{"compound": "Fe8GeNi2", "space_group": "C2/m, #12", "method": "DFT (r2SCAN)", "shortest Fe–Ni bond length [Å]": 2.45, "shortest Fe–Fe distance [Å]": 2.47, "shortest Fe–Ge bond length [Å]": 2.53}
{"compound": "Ga5Mn2V", "space_group": "I4/mmm, #139", "method": "DFT (r2SCAN)", "L* (CIELAB colour)": 80, "CIELAB a*": -1, "colour coordinate b*": 5, "metric chroma C*ab": 5}
{"compound": "Au4BaGa", "space_group": "C2/m, #12", "method": "DFT (r2SCAN)", "mean Bader charge on barium atoms [e]": 1.39, "mean Bader charge on gold atoms [e]": -0.49, "mean Bader charge on gallium atoms [e]": 0.56}
{"compound": "As2Cr2Eu", "space_group": "I4/mmm, #139", "system": "Eu-151 Mossbauer data", "method": "DFT (r2SCAN)", "δ(Eu) relative to EuF3 [mm/s]": -10.7, "Eu quadrupole interaction eQV_zz [mm/s]": -3.61, "electric field gradient Vzz at Eu [×10²¹ V/m²]": -2.87, "europium electric field gradient (EFG) asymmetry parameter": 0.20}
{"compound": "Ga2PdSc4Zn", "space_group": "R-3m, #166", "method": "DFT (r2SCAN)", "reflectivity for light of wavelength 450 nm [%]": 44, "reflectivity for light of wavelength 550 nm [%]": 47, "reflectivity for light of wavelength 633 nm [%]": 49, "reflectivity for light of wavelength 650 nm [%]": 49}
{"compound": "AgP3S6", "space_group": "P2/c, #13", "method": "r2SCAN+rVV10", "formation energy [eV/atom]": -0.19}
{"compound": "BaBe2O4Zn", "space_group": "P-62c, #190", "method": "DFT (r2SCAN)", "electron mass m* in the basal (ab) plane [m0]": 0.48, "electron effective mass along [001] [m0]": 1.0}
{"compound": "Br16Ge3Mn5", "space_group": "Cm, #8", "method": "r2SCAN+U+rVV10", "energy above the ground-state hull [meV per atom]": 23, "calculated density [g/cm3]": 4.41}